Compound, Symmetry, System, Theory, Remark, Result
rhombohedral BaSrZnGa, R3m, -, r²SCAN+rVV10, -, monolayer thickness excluding van der Waals radii 4.15 Å; layer strain upon isolation from the bulk 1.1 %; bulk interlayer spacing 8.30 Å; shortest distance between atoms in adjacent layers 4.74 Å
hexagonal Ca6GaN5, P6_3/mcm, "C_N, 6g (0.7, 0, 0.25), in the defect's most favourable growth limit", r²SCAN with HSE06 band edges, -, defect formation energy with EF halfway between the VBM and CBM 2.57 eV
NixCa1−xNb2O6 (x = 0.25), Pbcn, substitutionally disordered alloy, HSE06, -, theoretical band gap Eg 4.75 eV
scheelite-type HfSiO4, I41/a, "(101) surface, ending in HfO over O", r2SCAN, -, occupied surface-state energy relative to the VBM 0.45 eV; surface LUMO depth below the bulk conduction band minimum 0.64 eV; tensile surface stress τ averaged over in-plane directions 1.1 N/m
orthorhombic BaNiO2, Cmcm, Ni_i, HSE06, -, (+/0) thermodynamic transition level above the valence band edge 1.51 eV; (+/0) thermodynamic transition level below the conduction band edge 1.17 eV; (0/3−) thermodynamic transition level above the valence band edge 1.65 eV; (0/3−) thermodynamic transition level below the conduction band edge 1.03 eV
α-Li5AlO4, -, "Ho_Li, Wyckoff 8c, x = 0.17, y = 0.62, z = 0.61", r²SCAN with HSE06 band edges, further charges may be stable, emission FWHM at 300 K for hole capture in charge state +1 0.85 eV
ZnSO4, Pnma, "(110) surface, ending in O over O and O", r2SCAN, -, surface LUMO depth below the bulk conduction band minimum 0.47 eV; tensile surface stress τ averaged over in-plane directions 1.3 N/m
corundum Al2O3, -, "O-vacancy-assisted migration of O-site Cl, +3 charge state", HSE06, this method missed its lab check, ΔEm for three-dimensional migration 2.20 eV